We ran r²SCAN+rVV10 on Ba2Cu2Te2S in C2/m and found that its electron density of states mass is 0.78 m_e, its effective density of conduction states at 300 K is 1.7e+19 per cm³, its distance to the next conduction band is 0.94 eV, its hole mass is 0.72 m_e, its hole density of states mass is 2.5 m_e and its effective density of valence states at 300 K is 1e+20 per cm³.

We ran r²SCAN+U on Ca2Mn(AsO4)2·2H2O in P21/c and found that its electron density of states mass is 0.47 m_e, its effective density of conduction states at 300 K is 8.1e+18 per cm³, its distance to the next conduction band of its spin is 0.74 eV, its hole density of states mass is 20 m_e, its effective density of valence states at 300 K is 2.2e+21 per cm³ and its distance to the next valence band of its spin is 0.00 eV.

When C14H14MnN4O4 in Iba2 is calculated with r²SCAN+rVV10, the electron density of states mass is 5.7 m_e, the effective density of conduction states at 300 K is 3.4e+20 per cm³, the distance to the next conduction band of its spin is 0.03 eV, the hole density of states mass is 15 m_e, the effective density of valence states at 300 K is 1.5e+21 per cm³ and the distance to the next valence band of its spin is 0.23 eV.

When Li2Ba2US5 in C2/m is calculated with r²SCAN, the electron density of states mass is 8.7 m_e, the effective density of conduction states at 300 K is 6.5e+20 per cm³, the distance to the next conduction band of its spin is 0.12 eV, the hole mass is 2.3 m_e, the hole density of states mass is 3.1 m_e and the effective density of valence states at 300 K is 1.4e+20 per cm³.

When CuPt-ordered Ga2AsP in R3m is calculated with r²SCAN, the electron density of states mass is 0.19 m_e, the effective density of conduction states at 300 K is 2.1e+18 per cm³, the distance to the next conduction band is 0.18 eV, the hole mass is 0.35 m_e, the hole density of states mass is 0.90 m_e and the effective density of valence states at 300 K is 2.1e+19 per cm³.

We ran r²SCAN+rVV10 on Sr3OSe2 in C2/c and found that its electron density of states mass is 0.28 m_e, its effective density of conduction states at 300 K is 3.6e+18 per cm³, its distance to the next conduction band is 0.18 eV, its hole mass is 2.0 m_e, its hole density of states mass is 3.1 m_e and its effective density of valence states at 300 K is 1.4e+20 per cm³.

When NaCa2TiCl8 in P2/m is calculated with r²SCAN+U+rVV10, the electron density of states mass is 16 m_e, the effective density of conduction states at 300 K is 1.6e+21 per cm³, the distance to the next conduction band of its spin is 0.05 eV, the hole density of states mass is 16 m_e, the effective density of valence states at 300 K is 1.5e+21 per cm³ and the distance to the next valence band of its spin is 1.39 eV.

We ran r²SCAN+U on Cs3Li2CeBr8 in P-3m1 and found that its electron density of states mass is 19 m_e, its effective density of conduction states at 300 K is 2.1e+21 per cm³, its distance to the next conduction band of its spin is 0.00 eV, its distance to the conduction bottom of the other spin is 0.86 eV, its hole density of states mass is 17 m_e and its effective density of valence states at 300 K is 1.8e+21 per cm³.

We ran r²SCAN on CuIn5S8 in P-42m and found that its electron density of states mass is 0.19 m_e, its effective density of conduction states at 300 K is 2.1e+18 per cm³, its distance to the next conduction band is 1.44 eV, its hole mass is 2.7 m_e, its hole density of states mass is 10 m_e and its effective density of valence states at 300 K is 8.5e+20 per cm³.

We ran r²SCAN on AgAuF6 in R-3 and found that its electron density of states mass is 4.3 m_e, its effective density of conduction states at 300 K is 2.3e+20 per cm³, its distance to the next conduction band is 1.03 eV, its hole mass is 0.72 m_e, its hole density of states mass is 5.4 m_e and its effective density of valence states at 300 K is 3.1e+20 per cm³.

When Ge2VO6 in P21/c is calculated with r²SCAN+U, the electron density of states mass is 4.0 m_e, the effective density of conduction states at 300 K is 2e+20 per cm³, the distance to the next conduction band of its spin is 0.00 eV, the distance to the conduction bottom of the other spin is 0.71 eV, the hole mass is 9.3 m_e and the hole density of states mass is 5.6 m_e.

We ran r²SCAN on ThTiO4 in I41/amd and found that its electron density of states mass is 2.0 m_e, its effective density of conduction states at 300 K is 6.9e+19 per cm³, its distance to the next conduction band is 0.21 eV, its hole mass is 1.2 m_e, its hole density of states mass is 5.0 m_e and its effective density of valence states at 300 K is 2.8e+20 per cm³.